r²SCAN gives Zn diffusion along the Σ13 (320)[001] symmetric tilt grain boundary in fcc Cu (remark: this method missed its lab check) a segregation energy relative to the most stable site in bulk Cu (negative = favourable) of -0.18 eV.
LAK with a full core hole on r2SCAN geometries gives an O atom (of a hydroxyl; neighbours Ga at 1.90 Å (which has 4 O), Ga at 1.95 Å (5 O); H at 1.002 Å; 1.0 Å from the defect) at interstitial H (charge +1; as a hydroxyl; nearest metals Ga at 2.2 Å, Ga at 2.4 Å, Ga at 2.5 Å, In at 2.9 Å and Ga at 3.3 Å) in indium gallium oxide (amorphous, 1 In per 2 Ga) (1 eV broadening, energies calibrated against the measured ZnO peak) (remark: not checked against measurements; a learned potential made the glass) a σ_peak (O K-edge absorption, 1st of 2 peaks) of 1.20 Mb and an oxygen K-edge photoabsorption cross section at peak 2 of 2 of 1.04 Mb.
r2SCAN with half a core hole gives an O atom (neighbours Ga at 1.85 Å (which has 4 O), Zn at 1.99 Å (4 O), Zn at 2.05 Å (4 O), Zn at 2.06 Å (4 O)) in amorphous In-Ga-Zn-O (In:Ga:Zn = 2:1:3) (defect-free, melt-quenched sample 3, broadened by 1 eV, energy scale aligned to the experimental peak of ZnO) (remark: not checked against measurements; a learned potential made the glass) a σ_peak (O K-edge absorption, 1st of 3 peaks) of 1.37 Mb, an oxygen K-edge photoabsorption cross section at peak 2 of 3 of 1.48 Mb and a maximum cross-section of the 3rd of 3 peaks in the O K-edge absorption spectrum of 0.38 Mb.
LAK on r2SCAN geometries gives a Zn atom (bonded to 3 O; 2.86 Å from the defect) at interstitial H (charge -1; as H on metal; nearest metals Ga at 1.6 Å, Ga at 2.6 Å, Ga at 2.7 Å, Ga at 2.8 Å and Zn at 2.9 Å) in gallium zinc oxide (amorphous, 5 Ga per 1 Zn) (remark: such values missed their lab check; a learned potential made the glass; usually not the lowest form at this charge) a ⁶⁷Zn quadrupole coupling constant (C_Q) of 53.0 MHz.
r²SCAN gives a Zn atom (bonded to 4 O; 3.79 Å from the defect) at interstitial H (charge -1; as H on metal; nearest metals Zn at 1.6 Å, Ga at 2.6 Å, Zn at 2.7 Å, Zn at 3.0 Å and Ga at 3.0 Å) in gallium zinc oxide (amorphous, 1 Ga per 5 Zn) (remark: such values missed their lab check; a learned potential made the glass; usually not the lowest form at this charge; includes a lasting rearrangement of the glass) a ⁶⁷Zn quadrupole coupling constant (C_Q) of 10.7 MHz and a quadrupolar asymmetry parameter ηQ of 0.61.
HSE06 (partly with r2SCAN force constants) + T-matrix and Boltzmann transport gives Mn_Ga in corundum-type Ga2O3 (charge state +1, 3 unpaired electrons, free-carrier scattering neglected, defect concentration 1 × 10²⁰ cm⁻³) (remark: the same calculation in r2SCAN missed its lab check on dopants that give free carriers; leaves out scattering by the defect's spin or reorientation) an average mass-only phonon-defect scattering rate at 1.5 THz of 0.011 ns⁻¹, an average mass-only phonon-defect scattering rate at 2 THz of 0.039 ns⁻¹, an average mass-only phonon-defect scattering rate at 3 THz of 0.27 ns⁻¹, an average mass-only phonon-defect scattering rate at 4 THz of 1.7 ns⁻¹, an average mass-only phonon-defect scattering rate at 6 THz of 4.8 ns⁻¹ and an average mass-only phonon-defect scattering rate at 8 THz of 6.8 ns⁻¹.
r2SCAN+rVV10 on r2SCAN geometries predicts that one impact of a neutral 50 eV Ar atom on α-quartz SiO2(0001) with 9.7 geminal silanols per nm² after 9.7 OH per nm² were exchanged for F (perpendicular incidence, target point 0.1 Å from the highest Si, line 0.91 Å from F lying 1.3 Å above the top and 0.10 Å from Si lying at the top, substrate at 0 K, snapshot at the projectile's force maximum) (remark: not checked against measurements; one trajectory, not a mean) has a potential energy relative to the slab at rest and the projectile at infinity of 14.72 eV.
HSE06 on r2SCAN geometries gives an In atom (bonded to 6 O at 2.12 to 2.28 Å) in In2O3 in the amorphous phase (defect-free quenched configuration #7) (remark: such values missed their lab check, which had only other elements; a learned potential made the glass) a quadrupole coupling constant C_Q of ¹¹⁵In of 209 MHz.